{"formula": "La2GeI2", "sg": "R-3m", "xc": "optB86b-vdW", "calculated band gap of the free-standing monolayer [eV]": 0.39}
{"formula": "NbRuSn", "sg": "F-43m", "xc": "r2SCAN", "volume per atom [Å^3/atom]": 19.8}
{"formula": "Mn5Pd13Ge2", "sg": "Amm2", "xc": "PBE", "calculated VBM–CBM gap [eV]": 0.00}
{"formula": "NaVH4", "sg": "P21/m", "xc": "r2SCAN", "formation enthalpy [eV atom⁻¹]": -0.15}
{"formula": "SrCrSiO4", "sg": "C2/c", "xc": "r2SCAN", "volume per atom [Å^3/atom]": 13.5}
{"formula": "LiOsMoO6", "sg": "P42nm", "xc": "r2SCAN", "volume per atom [Å^3/atom]": 10.8}
{"formula": "AgTeF6", "sg": "Fm-3m", "xc": "r2SCAN", "magnetization M [μ_B/atom]": 0.00}
{"formula": "defect chalcopyrite CdAl2S4", "sg": "I-4", "observed": "density 3.06 g/cm³ (thiogallate)", "xc": "PBE", "mass per unit volume [g/cc]": 3.00, "energy relative to the most stable decomposition products [meV/atom]": -31, "cohesive energy [eV atom⁻¹]": 3.82}
{"formula": "Fe2F7", "sg": "Imma", "case": "element: Li", "xc": "r²SCAN+U", "average Li intercalation voltage [V]": 6.09, "gravimetric capacity when filled with Li [mAh/g]": 54}
{"formula": "Cr2MoO6", "sg": "P312", "xc": "PBE", "calculated VBM–CBM gap [eV]": 0.45}
{"formula": "Na2IrH7", "sg": "Imm2", "xc": "r2SCAN", "formation enthalpy [eV atom⁻¹]": -0.36}
{"formula": "LaScHfO5", "sg": "C2/c", "xc": "PBE", "volume per atom [Å^3/atom]": 15.4}
{"formula": "BaRh4P4", "sg": "P4/mmm", "xc": "r²SCAN+rVV10", "formation enthalpy [eV atom⁻¹]": -0.88}
{"formula": "demicheleite-(I) (BiSI)", "sg": "Pnma", "observed": "density 6.6 g/cm³ (paraelectric phase I)", "xc": "r²SCAN+D4", "mass per unit volume [g/cc]": 6.48, "energy relative to the most stable decomposition products [meV/atom]": -15}
{"formula": "FeThBr6", "sg": "P-1", "xc": "r²SCAN+U", "calculated direct gap E_g^dir [eV]": 3.00}
{"formula": "Dy(OH)3", "sg": "P63/m", "xc": "HSE06", "remark": "4f levels left out", "calculated direct gap E_g^dir [eV]": 6.01}
{"formula": "Cu(IO3)2", "sg": "P21/m", "xc": "r²SCAN+rVV10", "volume per atom [Å^3/atom]": 14.1}
{"formula": "Sr3TeO6", "sg": "R-3", "xc": "PBE", "calculated direct gap E_g^dir [eV]": 2.75}
{"formula": "Rb2MgHgF6", "sg": "Fm-3m", "xc": "PBE0", "formation enthalpy [eV atom⁻¹]": -2.73}
{"formula": "La4BiO4I", "sg": "Pmmn", "xc": "r²SCAN+rVV10", "volume per atom [Å^3/atom]": 22.8}
{"formula": "CdGeN2", "sg": "Pna21", "xc": "r²SCAN+D4", "formation enthalpy [eV atom⁻¹]": -0.16}
{"formula": "2H-BaCoO3", "sg": "P63/mmc", "xc": "r²SCAN+U+rVV10", "calculated VBM–CBM gap [eV]": 1.30}
{"formula": "MoCl3", "sg": "Fddd", "case": "transition: Néel", "xc": "r²SCAN+U+rVV10 fit to orders", "mean-field Néel temperature T_N from energy mapping [K]": 105, "Curie-Weiss temperature from energy mapping [K]": -100, "magnon bandwidth from energy mapping [meV]": 19, "magnon velocity from energy mapping [km s⁻¹]": 7.3}
{"formula": "dhcp FeH", "sg": "P63/mmc", "xc": "r2SCAN", "volume per atom [Å^3/atom]": 6.8}